Simulation summary

α-cristobalite SiO2(101) with 4.9 single silanols per nm², band of the bend of OH bonded to Si (mixed with the Si-O stretch of OH bonded to Si; motion of the slab's own bonds; one mode per cell) at the reacting site before the step O-MoCl3(OH)* + H2O → O-MoCl2(OH)2* + HCl (earlier: MoCl5 binds at O-H and loses Cl as HCl, then H2O replaces the grafted group's Cl with OH, releasing HCl), 1.6 nm² cell / r2SCAN+rVV10 (remark: not checked against measurements) / infrared band strength per cell for out-of-plane polarisation: 30 km/mol